Ga<sub>2</sub>O<sub>3</sub> in the amorphous state, Ga atom (bonded to 5 O at 1.87 to 1.99 Å), defect-free, melt-quenched sample 8 / HSE06 on r²SCAN geometries (remark: such values missed their lab check; a learned potential made the glass; the sign means little, as η is near 1) / quadrupole coupling C_Q of ⁷¹Ga: 22.3 MHz
gaseous HNMe2, name: dimethylamine / binary-encounter-Bethe (BEB) theory on G0W0 levels//ωB97X-D3(BJ) (remark: not checked against measurements) / total electron-impact ionization cross section at 70 eV: 8.84 Å² / total electron-impact ionization cross section at 100 eV: 8.63 Å² / total electron-impact ionization cross section at 200 eV: 6.86 Å² / total electron-impact ionization cross section at 500 eV: 4.03 Å² / total electron-impact ionization cross section at 1000 eV: 2.44 Å²
Al<sub>3</sub>Ni<sub>2</sub> [#164], O–vacancy complex (O<sub>i</sub>–V<sub>Al</sub>), vacant Al site, Wyckoff position 2d / r²SCAN (remark: only metastable, as the same atoms are lower as a pair) / relaxation volume (180-site supercell): 1.9 Å³ / distance from the defect atom to the nearest Al atom: 1.86 Å / distance from the O defect atom to the center of the vacant site: 1.86 Å / Bader charge of the O defect atom: -1.67 e
reaction IrCp(CO)2* → Ir(CO)2* + (Cp)* on Ir(211) precovered with 5.5 H per nm², simulation cell of 1.82 nm² in the surface plane / harmonic transition-state theory on r²SCAN+rVV10//rev-vdW-DF2 (remark: the same calculation in rev-vdW-DF2 missed its lab check on clean surfaces' barriers; an adsorbate's ring lies on the surface, and has nearly left its metal; the saddle is mainly another motion than the bond's breaking; may be too fast, as any rise to the separated fragments isn't counted) / log10 of the forward rate constant in s⁻¹ (200 °C): 11.3 / log10 of the forward rate constant in s⁻¹ (300 °C): 11.7 / log10 of the forward rate constant in s⁻¹ (400 °C): 11.9
zinc blende GaP [#216], Rh replacing Ga (Rh<sub>Ga</sub>), N↑ − N↓ equivalent to 0 μB at q = +2 and 1 μB at q = +1 / DD-r²SCAN / transition level above valence band (+2/+1): 0.12 eV / transition level below conduction band (+2/+1): 2.23 eV
polar orthorhombic (Pca21) HfO2 with Y on 6.25% of the cation sites and W on 3.12% of the cation sites, stress-free, one quasi-random Hf29Y2WO64 cell, uniform polarization reversal with oxygen crossing the cation planes, through Pbcm / r²SCAN (remark: not checked against measurements) / switching barrier: 175.7 meV per formula unit / energy of the reversed state relative to the start, with the dopants left in place: 1.1 meV per formula unit / spontaneous polarization (half the charge switched along c): 69.5 μC/cm²
Ga dangling bond (backed by three N) with Mg in place of the Ga near the interface of Al2SiO5 on GaN(0001), 0.8 Å from the Al<sub>2</sub>SiO<sub>5</sub>/Ga-face GaN(0001) interface (interface 1), on the GaN side / HISS (remark: one site in one model; shallow levels aren't counted) / stable charge across the gap of GaN: 0.00 e
amorphous In-Ga-Zn-O (In:Ga:Zn = 4:2:3), O atom (neighbours In at 2.09 Å (which has 6 O), In at 2.10 Å (5 O), In at 2.22 Å (5 O); 2.62 Å from the defect) at an O vacancy holding one H (charge -1; as H on metal; the missing O was bonded to 3 In and 1 Zn; nearest metals In at 2.0 Å, In at 2.0 Å, Zn at 2.3 Å, In at 2.7 Å and Zn at 3.2 Å) / LAK on r²SCAN geometries (remark: such values missed their lab check; a learned potential made the glass; it may ionize in a larger cell; metals trap two of the electrons, and in HSE06 such forms are almost never as stable as charge +1; the sign means little, as η is near 1) / quadrupole coupling C_Q of ¹⁷O: 3.37 MHz / field-gradient asymmetry η: 1